DFT results

AuCu2Pd (space group P4/mmm, #123); r2SCAN; field gradient Vzz (Pd): 2.41 ×10²¹ V/m²; field gradient's asymmetry (Pd): 0.00; quadrupole coupling size (Pd): 38.4 MHz; highest NQR line (Pd): 11.5 MHz; field gradient Vzz (Cu): 1.16 ×10²¹ V/m²; field gradient's asymmetry (Cu): 0.88
Hf4FeCu (space group P4/mmm); r2SCAN; field gradient Vzz (Fe): -0.35 ×10²¹ V/m²; field gradient's asymmetry (Fe): 0.00; field gradient Vzz (Cu): -2.96 ×10²¹ V/m²; field gradient's asymmetry (Cu): 0.00; quadrupole coupling size (Cu): 15.7 MHz; highest NQR line (Cu): 7.86 MHz
Ir4La3Mg4 (space group Immm, #71); r2SCAN; field gradient Vzz (Mg): -0.56 ×10²¹ V/m²; field gradient's asymmetry (Mg): 0.20; quadrupole coupling size (Mg): 2.70 MHz; highest NQR line (Mg): 0.805 MHz
Fe4ScZn (space group F-43m, #216); r2SCAN; field gradient Vzz (Sc): 0.00 ×10²¹ V/m²; field gradient Vzz (Fe): -8.23 ×10²¹ V/m²; field gradient's asymmetry (Fe): 0.00; field gradient Vzz (Zn): 0.00 ×10²¹ V/m²
RhZr3 (space group I-42m, #121); r2SCAN; field gradient Vzz (Rh): 10.1 ×10²¹ V/m²; field gradient's asymmetry (Rh): 0.75
AuIr2Ti2 (space group P4/mbm, #127); r2SCAN; field gradient Vzz (Ti): 4.73 ×10²¹ V/m²; field gradient's asymmetry (Ti): 0.47; quadrupole coupling size (Ti): 28.2 MHz; highest NQR line (Ti): 5.91 MHz
Cl6Hg2Zn (space group C2/c, #15); r2SCAN+rVV10; field gradient Vzz (Zn): -6.62 ×10²¹ V/m²; field gradient's asymmetry (Zn): 0.28; quadrupole coupling size (Zn): 19.5 MHz; highest NQR line (Zn): 5.77 MHz
EuSn3 (space group Pm-3m, #221); r2SCAN; field gradient Vzz (Sn): 14.9 ×10²¹ V/m²; field gradient's asymmetry (Sn): 0.06